Calculated properties

| crystal | space group | case | theory | remark | result |
|---|---|---|---|---|---|
| bare MgO(100) surface | - | C atom (bonded to 2 H, N and C; one of 4 alike) of intact adsorbed Hf(NEtMe)4, adsorption density 0.71 nm⁻² | r²SCAN on r²SCAN+rVV10 geometries | - | Bader effective charge of carbon in the ground state 0.41 e; QTAIM charge of C in the presence of the core hole, including the hole's charge -0.73 e; Bader electrons gained by the adsorbate upon core-hole creation (overestimates the charge transfer) 0.12; initial-state C 1s CLS range over like atoms (max − min) 0.55 eV |
| gas-phase silylation Ni(CH2CHCH2)Cp + Si2Cl6 → Ni(SiCl3)Cp + SiCl3CH2CHCH2 | - | - | PW6B95-D3(BJ)//ωB97X-D3(BJ) | not checked against measurements; a far lower saddle may exist | H(TS) − ΣH(isolated starting reactants) at 298 K for step 1 of 2 on the singlet path 113.3 kJ mol⁻¹ |
| hydroxylated α-Al2O3(0001), with 15.3 bridging OH per nm² | - | reaction O-H* + O-Al(NMe2)2* → (O)2Al(NMe2)* + HNMe2 (later ligand exchange; following O-H* + Al(NMe2)3 → O-Al(NMe2)2* + HNMe2; the grafted Al is bonded to one O and one OH of the surface), 1.37 nm² cell | rev-vdW-DF2//r²SCAN+rVV10 | r2SCAN+rVV10 missed its lab check on barriers | E_a from the initial state of the path 0.23 eV; reverse activation energy relative to the adsorbed products 0.53 eV |
| diamond (carbon) | - | Cr(C), lowest-energy configuration for each charge state | r2SCAN | - | diagonal component of the isotropic elastic dipole tensor, P_11 = P_22 = P_33 (charge state 0, positive for lattice expansion) 28.2 eV |
| a-SiO₂/ML-MoS₂ | - | Si atom (bonded to 3 O at 1.61 to 1.63 Å and 1 Si at 2.42 Å; 1.4 Å from the defect's centre; 3.5 Å into the amorphous SiO2 from the interface) at an O vacancy (charge 0; 2.7 Å into the amorphous SiO2 from the interface) in a stack | HSE06 ΔSCF on HSE06+D3(BJ) geometries | atoms' shifts narrowly missed their lab check; one small model of the interface; the frozen core made Si's shifts 12% too large in test molecules | Si 2p core-level shift relative to the same atom in the defect-free structure -0.54 eV |
| amorphous oxide of Ga and Zn in the atomic ratio 2:1 | - | hydroxyl's O at interstitial H (charge +1) | r²SCAN with a full core hole | such values missed their lab check; a learned potential made the glass; some sites include a lasting rearrangement of the glass | average defect-induced shift in the absorption onset of the O K edge, same atom with and without the defect, for the 12 absorbing sites bonded to 2 Ga 1.58 eV; E_onset(defect) − E_onset(defect-free) for the O K edge of the same atom, averaged over the 10 sites bound to 1 Ga and 1 Zn 1.53 eV; E_onset(defect) − E_onset(defect-free) for the O K edge of the same atom, averaged over the 8 sites bound to 1 Ga and 2 Zn 2.05 eV; shift in the centre of gravity of the O K-edge absorption with respect to the same atom in the absence of the defect, mean across 32 sites 0.87 eV; shift in the centre of gravity of the O K-edge absorption with respect to the same atom in the absence of the defect, minimum across 32 sites 0.37 eV; highest value over 32 sites of the oxygen K-edge X-ray absorption centroid shift, referenced to the same atom without the defect 1.33 eV |
| the reaction C2H4* → CH2CH* + H* on Rh(100) | - | - | rev-vdW-DF2 | this method missed its lab check | barrier height from the adsorbed reactant to the transition state 0.38 eV; transition-state energy relative to the gas-phase reactant -1.05 eV |
| orthorhombic ZrSi₂ (zirconium disilicide) | Cmcm | vacancy-mediated manganese diffusion, on Zr's site, paired with a Zr vacancy, axes c < a < b | RPBE on r²SCAN geometries | not checked against measurements; activation energies built on it missed their lab check | migration barrier E_m (∥ [100]) 3.63 eV; upper bound on the migration barrier within the (010) plane 3.78 eV; E_m (3D), upper bound 4.98 eV; highest transition-state energy among the impurity hops, referenced to the ground-state impurity–vacancy complex 2.14 eV |
| gas-phase dissociative electron attachment e⁻ + Hf(NMe2)3(OSiH3) → Hf(NMe2)3⁻ + SiH3O | - | - | PBE0-D3(BJ)//ωB97X-D3(BJ) | not checked against measurements | E_th (thermochemical, 0 K) 5.87 eV |
| tetragonal Al₂SbAs | P4̄m2 | Li(Al), atomically ordered alloy | r²SCAN+rVV10 | - | number of unpaired electrons per defect of charge -1 1; number of unpaired electrons per defect of charge -2 0.0; on-site magnetic moment of Li in the -1 charge state, integrated over the PAW sphere 0.01 μB |
| HfZrO₄ (HZO) | Pc | La(Hf)-Ti(Hf) associate, polar orthorhombic phase, Hf and Zr in alternate (001) planes, charge -1, atom: O with 1 Hf at 2.05 Å, 2 Zr at 2.08 to 2.15 Å and 1 Ti at 2.58 Å, 2.6 Å from the defect | HSE06 ΔSCF on r²SCAN geometries | such values missed their lab check | O 1s XPS chemical shift vs. the equivalent site in the defect-free crystal -0.60 eV; ΔE_B(O 1s) relative to the perfect-crystal O site average -0.36 eV |
| gas-phase dissociative ionization e⁻ + IrMe(CO)3 → IrMe(CO)2 + CO⁺ + 2 e⁻ | - | - | CCSD(T)//ωB97X-D3(BJ) | not checked against measurements | E_th (thermochemical, 0 K) 15.82 eV |